HfNbV2C4 [Cmmm] was studied in HSE, where its calculated band-gap energy equals 0.0 eV.